## intermetallic Y4PtIn3, (110) slab, about 10 Å thick (on the ordered crystal's own axes)
HSE06 results
remark: doubtful: this k-mesh is coarse for a metal
work function: 3.5 eV

## intermetallic V8Mo in I4/mmm, tetragonal
r2SCAN+SOC results
N(E) within ~0.2 eV of E_F: 1.461 states/eV per atom

## intermetallic La2IrAg in R-3m, rhombohedral
SevenNet-0 (machine-learned potential) results
remark: without LO-TO splitting
highest Γ-point phonon frequency: 129 cm-1

## magnesium cadmium zinc telluride MgCdZnTe3 in Imm2, orthorhombic, (010) facet, 11.2 Å film
HSE06 results
nearest-neighbor distance averaged over all atoms: 2.711 Å
vertical distance between the film's topmost and bottommost nuclei: 9.474 Å
separation of the closest pair of atoms: 2.610 Å

## lanthanum rhodium gallium silicide La2Rh3GaSi4 in P-4m2, tetragonal, neutral Rh vacancy (V_Rh) (4-fold site), 30-atom cell, from the pure elements
r2SCAN+SOC results
remark: doubtful: it includes the strain energy of another functional's geometry
formation enthalpy: 1.5 eV

## lanthanum aluminum indium oxide La4AlInO in I4mm, tetragonal
PBEsol results
longitudinal sound velocity v_l (polycrystalline): 3.571 km/s
transverse sound velocity v_t of the polycrystalline aggregate: 1.614 km/s
Θ_D (elastic): 178.3 K

## Zn2STe in Cm, neutral H interstitial, 36-atom cell
HSE06 results
calculated largest eigenvalue gap in the neighborhood of the Fermi level: 1.499 eV
calculated energy gap between occupied and unoccupied states: 0.000 eV
expt.: undoped ZnS0.5Te0.5 (alloy): band gap = 2.36 eV

## intermetallic CoNiCu3 in I4mm, tetragonal
PET-OMat-S (machine-learned potential) results
heat of formation: 0.0 eV atom⁻¹